DFT results

Hf2 Pd3 Zr1 (P4/mmm, #123)
functional: r2SCAN
shear elastic modulus: 33.1 GPa
E: 92.0 GPa
Poisson coefficient: 0.39
ρ_calc: 11.5 g/cm^3
K: 141 GPa
elastic anisotropy (universal index): 0.45

Ba2 N1 Pt1 Rh1 (P4/mmm, #123)
functional: r²SCAN+rVV10
solar absorptivity of the opaque material: 51 %
visible light transmission (VLT) through a 10 nm film: 36 %
width of the photon-energy range with hyperbolic dispersion: 0.72 eV
average interband contribution to Im(ε) in the 800–2500 nm range: 20

Fe4As5O13 (P-1)
functional: r²SCAN+U
stiffness coefficient c24: 0.8 GPa
stiffness coefficient c25: 0.3 GPa
stiffness coefficient c26: 16.1 GPa
stiffness coefficient c34: 4.3 GPa
stiffness coefficient c35: -13.9 GPa
stiffness coefficient c36: -0.9 GPa

At6 K3 Yb1 (C2, #5)
functional: r²SCAN+rVV10
Yb spin moment magnitude (with SOC): 0.42 Bohr magnetons
total spin magnetic moment with spin-orbit coupling: 0.49 μB per formula unit